First-principles data

AM05 run on RhAu₂Zn₃ (P4/mmm, no. 123), neutral Zn-on-Au antisite defect, 24 atoms per supercell, pure elements as reference (remark: doubtful: it includes the strain energy of another functional's geometry) finished: defect formation energy = 0.39 eV
DFT-PBEsol run on In7PAsSb5 (P1), neutral Sb vacancy (site 3 of 5), 28-atom cell, from the pure elements finished: defect formation energy = 2.10 eV
r2SCAN+SOC run on CaPt₃P (I4mm, no. 107), neutral P vacancy, 25 atoms per supercell, pure elements as reference (remark: doubtful: it includes the strain energy of another functional's geometry) finished: defect formation energy = 2.70 eV
BLYP run on Cs₃Li₂Br₅ (Imm2, no. 44), neutral Cs vacancy (site 2 of 2), 30 atoms per supercell, pure elements as reference (remark: doubtful: it includes the strain energy of another functional's geometry) finished: defect formation energy = 4.14 eV
PET-OMat-S (machine-learned potential) run on SrCoGe₂ (R3̄m, no. 166), neutral Sr vacancy, 32 atoms per supercell, pure elements as reference finished: defect formation energy = 2.48 eV
MS-B86bl run on SrCa₈Sb₆ (R3̄, no. 148), neutral Ar interstitial defect, 30 atoms per supercell, pure elements as reference (remark: doubtful: it includes the strain energy of another functional's geometry) finished: defect formation energy = 1.63 eV
DFT-PBEsol run on GaAlSb₂ (C222, no. 21), neutral Sb-on-Ga antisite defect (site 1 of 2), 24 atoms per supercell, pure elements as reference finished: defect formation energy = 1.68 eV
DFT-HSE06 run on CaNi₅Al₇ (Imm2, no. 44), neutral Ca-on-Al antisite defect (next to 6 Al and 4 Ni), 26 atoms per supercell, pure elements as reference (remark: doubtful: it includes the strain energy of another functional's geometry) finished: defect formation energy = 3.68 eV